DFT results

At the BEEF-vdW level, Zn4Ni4Co4Ti3Zr [I222] (remark: doubtful: it includes the strain energy of another functional's geometry) shows an enthalpy of formation of -0.3 eV atom⁻¹. At the hybrid DFT (HSE06) level, neutral v_Mo in MoW2Ta [P4mm] (32-atom host supercell, chemical potentials taken from the elemental phases) (remark: doubtful: it includes the strain energy of another functional's geometry) shows a formation enthalpy of 4.5 eV. According to hybrid DFT (HSE06), SrCa4Mg [P4/mmm] (remark: doubtful: it includes the strain energy of another functional's geometry) has an enthalpy of formation of 0.0 eV atom⁻¹. At the DFT (r2SCAN) level, Co2NbMg [Fm-3m] shows a total magnetic moment per atom of 0.3 Bohr magnetons per atom. According to r²SCAN+rVV10+SOC, Li_Ge (site 1 of 2) in ST12 Ge (sublattice concentration 1/48) (remark: doubtful: it includes the strain energy of another functional's geometry) has an energy of substitution of 1.5 eV. At the MGGAC level, Fe2LaSi [R3m] shows a N(E) within ~0.4 eV of EF of 0.677 states/eV per atom, a spin polarization near EF of -33.97 % and a largest on-site spin moment of 2.544 μ_B. At the DFT (r2SCAN) level, Hf_Y in Al5NiY [P4/mmm] (dopant: Hf, 25%) shows a lattice parameter a of 4.173 angstrom, a unit-cell edge length c of 6.759 angstrom, a mean distance between the dopant and its 12 nearest neighbours of 2.910 angstrom and a volumetric strain based on volume per atom of -1.982 %. At the MACE-MPA-0 (machine-learned potential) level, Zn6NbTi5 [Immm] shows a bulk modulus B0 of 125 GPa. At the DFT (PBEsol) level, ordered Mg0.2Zn0.8Se [I-4] shows an electron effective mass m* of 0.11 m₀. At the SOGGA level, Ge4Sn2SeTe5 [Cm] (remark: doubtful: the cells may differ in a second way, such as a distortion that only some of them made, so their differences needn't come from the stated change) shows a computed electronic band gap of 0.2 eV. According to DFT (PBEsol), GaCo4Ge3 [R3] has a N(E) within ~0.4 eV of EF of 0.703 states/eV per atom, a spin polarization near EF of -24.92 % and a largest on-site spin moment of 0.268 μ_B. At the DFT (PBEsol) level, Sn3Cd2S5 [C2/m] shows a computed electronic band gap of 0.0 eV. According to DFT (r2SCAN), Co_Pt in Pt3Y8PSe4 [R-3m] (sublattice concentration 1/6) has a lattice parameter a of 8.027 angstrom, a unit-cell edge length c of 20.74 angstrom, a mean distance between the dopant and its 6 nearest neighbours of 2.706 angstrom and a volumetric strain based on volume per atom of -0.832 %. At the HISS level, a (101)-oriented Zn2PdZr3 surface [P4/mmm] (12.5 Å thin film) (remark: doubtful: it includes the strain energy of another functional's geometry) shows a γ_surf of 1.8 J/m2. At the hybrid DFT (HSE06) level, a neutral In-on-P antisite (site 3 of 7) in InGa4Al2P7 [R3m] (42-atom cell, from the pure elements) (remark: doubtful: it includes the strain energy of another functional's geometry) shows a formation enthalpy of 4.5 eV. At the DFT (PBEsol) level, Pd2In3 [P-3m1] shows a N(E) within ~0.4 eV of EF of 0.276 states/eV per atom. At the BEEF-vdW level, Ag3Cu3O2 [P1] shows a V/N of 14 A^3/atom. According to DFT (r2SCAN), a (001)-oriented PtBaGe surface [P213] (10.1 Å thin film) has a work function φ of 2.9 eV. According to MACE-MPA-0 (machine-learned potential), Zr6SnBi2 [P-62m] has a V/N of 23 A^3/atom. At the PET-OMat-S (machine-learned potential) level, Sn2NiLa6 [Fm-3m] shows an enthalpy of formation of -0.4 eV atom⁻¹. At the r²SCAN+rVV10 level, neutral Se_i in Ag3RbSe2 [P-3m1] (36-atom supercell) shows a computed largest gap near EF of 1.350 eV and a computed energy gap between occupied and unoccupied states of 0.000 eV. At the DFT (PBEsol) level, Ag7Au2 [P-31m] (remark: doubtful) shows a N(E) within ~0.4 eV of EF of 0.277 states/eV per atom. According to DFT (r2SCAN), neutral Tl_Sb (site 2 of 2) in TlAuSb [Pna21] (24-atom supercell) has an average nearest-neighbor outward relaxation at the defect site of 0.105 angstrom and a max. displacement of host atoms of 0.165 angstrom. At the TASK level, a (0001)-oriented NiMgO3 surface [R-3] (13.5 Å thin film) shows an electron affinity of 5.4 eV.